First-principles data

We ran HISS on amorphous tin zinc oxide (Sn:Zn = 1:1 in atomic ratio) with interstitial hydrogen (site mean) (remark: a learned potential made the glass; not checked against measurements; some of its traps are shallow in r2SCAN, and may ionise in a larger cell) and found that its hydride-to-hydroxyl conversion energy at charge -1 with two electrons trapped beside the OH is -0.62 eV.
When interstitially incorporated H in amorphous In–Ga–Sn–Zn–O (atomic ratio In:Ga:Sn:Zn = 2:1:1:2) (site mean) is calculated with HSE06 (relaxed in HSE06) (remark: a learned potential made the glass; not checked against measurements; some of its traps are shallow in r2SCAN, and may ionise in a larger cell), the hydride-to-hydroxyl conversion energy at charge -1 with two electrons trapped beside the OH is -0.54 eV.
When amorphous indium zinc oxide (In:Zn = 1:5 in atomic ratio) with interstitial hydrogen (site mean) is calculated with DD-PBE0 (remark: a learned potential made the glass; not checked against measurements; some of its traps are shallow in r2SCAN, and may ionise in a larger cell), the hydride-to-hydroxyl conversion energy at charge -1 with two electrons trapped beside the OH is -0.15 eV.